DFT results

According to r2SCAN, LaPd2In2 (P21/m) (element: In) has an In EFG Vzz of -10.23 10²¹ V/m², an EFG asymmetry parameter η at In of 0.24, a nuclear quadrupole coupling constant of indium-115 of 190.9 MHz and a frequency of the highest ¹¹⁵In nuclear quadrupole resonance transition of 31.7 MHz.